First-principles data

ZrGaSi in P-6m2 / PBEsol / formation enthalpy: -0.42 eV atom⁻¹
tetragonal Cu4S3O in #121 / r2SCAN / formation enthalpy: -0.28 eV atom⁻¹
tetragonal MgCu2HfTe4 in #121 / optB88-vdW (remark: doubtful: it includes the strain energy of another functional's geometry) / formation enthalpy: -0.43 eV atom⁻¹
HfAgGe in P-6m2 / rSCAN (remark: doubtful: it includes the strain energy of another functional's geometry) / formation enthalpy: -0.18 eV atom⁻¹
hexagonal CaPdO3 in #186 / LDA (remark: doubtful: it includes the strain energy of another functional's geometry) / formation enthalpy: -1.64 eV atom⁻¹
MgCdHg2Te4 in Pm / HSE06 / formation enthalpy: -0.54 eV atom⁻¹
Ba3LaY3O9 in R3 / r²SCAN+D3(BJ)-ATM (remark: doubtful: it includes the strain energy of another functional's geometry) / formation enthalpy: -3.46 eV atom⁻¹
orthorhombic IrAlO4 in #65 / PBEsol / formation enthalpy: -1.73 eV atom⁻¹
tetragonal BaLa2ZnO5 in #140 / PBEsol+D3(BJ) (remark: doubtful: it includes the strain energy of another functional's geometry) / formation enthalpy: -2.98 eV atom⁻¹
orthorhombic Ga3AlPBi3 in #25 / r²SCAN+rVV10 (remark: doubtful: it includes the strain energy of another functional's geometry) / formation enthalpy: -0.08 eV atom⁻¹
rhombohedral Ti7NbC4 in #160 / TM / formation enthalpy: -0.71 eV atom⁻¹
tetragonal VPdGa2 in #123 / r2SCAN / formation enthalpy: -0.39 eV atom⁻¹
trigonal ZrTiNbN3 in #149 / PET-OMat-S (machine-learned potential) / formation enthalpy: -1.27 eV atom⁻¹
Sr2AuSb in Fm-3m / r2SCAN / formation enthalpy: -1.07 eV atom⁻¹
tetragonal TiAlSb in #129 / r2SCAN / formation enthalpy: -0.31 eV atom⁻¹
InGa3PSbAs2 in Pmm2 / HSE06 / formation enthalpy: -0.37 eV atom⁻¹
tetragonal In2SbBi in #115 / LDA / formation enthalpy: -0.01 eV atom⁻¹
Ba2HfTiRh2P4 in C222 / LDA (remark: doubtful: it includes the strain energy of another functional's geometry) / formation enthalpy: -1.10 eV atom⁻¹
rhombohedral NiGeO3 in #148 / HSE06 / formation enthalpy: -1.64 eV atom⁻¹
hexagonal TaNiAs in #189 / HSE06 (remark: doubtful: it includes the strain energy of another functional's geometry) / formation enthalpy: -0.47 eV atom⁻¹
hexagonal Zr3Ti3Al2Si in #189 / HSE06 / formation enthalpy: -0.53 eV atom⁻¹
monoclinic Rb2SrPb2Se4 in #12 / HSE06 / formation enthalpy: -1.16 eV atom⁻¹
tetragonal Na2AgAsSe4 in #82 / rev-vdW-DF2 / formation enthalpy: -0.45 eV atom⁻¹
Cd5HgSe4Te2 in P3m1 / PET-OMat-S (machine-learned potential) / formation enthalpy: -0.48 eV atom⁻¹